When aqueous [CoF4]²⁻ (tetrahedral, quartet) is calculated with ωB97M-V/SMD//B3LYP-D4 with no outer waters, the WBI of the Co-F bond is 0.24.